{"formula": "α-ZrCr₂", "xc": "PBE+D3", "m_spin(Cr) [μB]": 0.00}
{"formula": "zircon-type YCrO₄", "xc": "rev-vdW-DF2", "m_spin(Cr) [μB]": 0.74}
{"formula": "A15 Cr₃Ir", "xc": "PBE+D3", "m_spin(Cr) [μB]": 0.85}
{"formula": "cubic Cr₃Si (chromium silicide)", "sg": "Pm3̄n, cubic", "xc": "rVV10", "m_spin(Cr) [μB]": 0.00}